1. ScAgTe2 [P3m1]: PBEsol (remark: without LO-TO splitting) highest phonon wavenumber at q = 0 (without LO–TO splitting) 220 cm⁻¹
2. Pt3Sn [P63/mmc, no. 194], in the unit cell of Ni3Sn: optPBE-vdW (remark: doubtful) near-Fermi-level density of states (DOS, window half-width ≈ 0.2 eV) 0.418 states/eV per atom
3. Ca5Mg [P4/mmm, no. 123]: PBEsol lowest ω_opt(Γ) (< 0 if imaginary) 73.88 cm⁻¹, phonon contribution to the basal-plane electrical resistivity at room temperature 16.09 μΩ-cm, c-axis ρe-ph at room temperature 16.44 μΩ-cm, total EPC strength λ 0.202, electron mean free path (EMFP) at room temperature 10.23 nm
4. O8ScV2Y [I-4, no. 82], ε_biax = +1.5% in the (001) plane: LDA E_strain 4.837 meV/atom, average of the two in-plane principal stresses (tension taken as positive) 4.734 GPa
5. Be3CdSe6Zn2 [P3m1, no. 156]: PBEsol formation energy from the elements -0.64 eV atom⁻¹
6. AsAu [Cmcm, no. 63]: r2SCAN incompressibility 84 GPa
7. C15 Cr2Zr: r2SCAN ν (Hill average) 0.377, longitudinal acoustic velocity (polycrystalline average) 5.989 km s⁻¹, transverse wave speed cT in a polycrystalline solid 2.658 km s⁻¹, elastic Debye temperature θD 363.1 K
8. HgSeTe2Zn2 [Cm, no. 8]: PBEsol (remark: doubtful: the gap is so narrow that the bands may be inverted) electron effective mass 0.03 m₀
9. Ag2Br3Cl [Pm, no. 6]: BEEF-vdW (remark: doubtful: it relaxed to a cell whose proportions differ from the given one's by over 8%) near-Fermi-level density of states (DOS, window half-width ≈ 0.2 eV) 0.802 states/eV per atom
10. Ca3MgO [Pm-3m]: PET-OMAD-S (machine-learned potential) GH 20.60 GPa, Hill-averaged Young's modulus 53.42 GPa, C11 54.48 GPa, C12 38.36 GPa, C44 37.84 GPa, ν (Hill average) 0.296
11. Cu2S4V [P-42m, no. 111], ε_biax = +0.8% in the (001) plane: mBEEF calculated VBM–CBM gap 0.00 eV
12. O5SW2 [P4mm, no. 99]: AK13 calculated VBM–CBM gap 1.16 eV